Simulation summary

| compound | space group | system | measured | method | remark | result |
|---|---|---|---|---|---|---|
| SrGa2As2 | P6_3/mmc | - | - | r2SCAN | doubtful: the gap is so narrow that the bands may be crossed or inverted | calculated bandgap 0.1 eV |
| CrIr4 | I4/m | - | - | PBEsol | doubtful | N(E) within ~0.2 eV of EF 0.942 states/eV per atom |
| WNb3S7Te | Pm | (001)-plane biaxial strain: +1.2% | - | v2-sregTM | - | calculated bandgap 0.0 eV |
| Ru3Ni2Al5 | P2/m | - | - | PET-OMat-S (machine-learned potential) | - | minimum optical phonon frequency ω_min at the Γ point (imaginary modes negative) 140.5 cm⁻¹ |
| TaTiSi3C5 | Cm | -2% uniaxial strain along [001] | - | PBEsol | - | N(E) within ~0.2 eV of EF 0.201 states/eV per atom; strain energy 4.995 meV atom⁻¹; uniaxial stress (tension positive) -6.607 GPa |
| high-pressure uranium trioxide | - | +5.4% [100]/[010] shear strain | unstrained UO3 (phase not stated): band gap = 2.3 eV | PBEsol | - | calculated bandgap 2.0 eV |
| Fe2Au6Ag | C2/m | - | - | LDA | doubtful: it includes the strain energy of another functional's geometry | ΔEf 0.2 eV atom⁻¹ |
| NaLiInGaS4 | P1 | - | - | MACE-MPA-0 (machine-learned potential) | - | vt (polycrystal) 2.014 km/s; θD from the mean sound velocity 230.9 K |
| CrRhGa | P3m1 | - | - | PBEsol | doubtful | compression modulus 182 GPa |
| Ba6MoWO12 | R-3 | - | - | TASK | doubtful | directionally averaged hole effective mass (harmonic mean) 4.268 m_0 |
| Tc3Si2Te6 | P-31c | - | - | PBEsol | doubtful: a missing or small moment may come from starting with too little spin, or none | ΔEf 0.1 eV atom⁻¹ |
| Ga2IBr | C2/m | - | - | r2SCAN+D3(BJ) | - | directionally averaged hole effective mass (harmonic mean) 0.187 m_0 |
| BeZnO2 | I-42d | - | - | PBEsol | - | modulus of rigidity (Hill average) 83.50 GPa; VRH-averaged elastic modulus E 216.5 GPa; elastic modulus C11 265.6 GPa; elastic modulus C12 146.5 GPa; elastic modulus C13 143.7 GPa |
| Mn2IrRu2PtAl2 | P-4m2 | - | - | r2SCAN | - | elastic modulus C13 162.1 GPa; elastic modulus C33 327.6 GPa; elastic modulus C44 148.2 GPa; maximum site-projected spin moment 3.570 μ_B; Hill-averaged Poisson ratio 0.270; isotropic aggregate VP 5.717 km/s |
| ZnMnO2F2 | Cmmm | - | - | r2SCAN | - | magnetic moment 0.5 μB per atom |
| Ti2Mn3Au | P6_3/mmc | - | - | MACE-MPA-0 (machine-learned potential) | without LO-TO splitting | highest phonon wavenumber at q = 0 (without LO–TO splitting) 266 cm⁻¹ |